Computed values

1. Mn3SeTe2 (P-3m1), neutral Mn vacancy (next to 3 Se and 3 Te), 24-atom cell: PBEsol average DOS within approximately ±0.4 eV of the Fermi level 0.642 states/eV per atom, degree of spin polarisation around EF -22.78 %, net spin magnetisation per cell 47.07 μ_B, highest spin magnetic moment among all atomic sites 3.956 μ_B
2. VGaSb (P3112), (0001) surface, 9.3 Å film: PBEsol surface energy per unit area 1.20 J/m2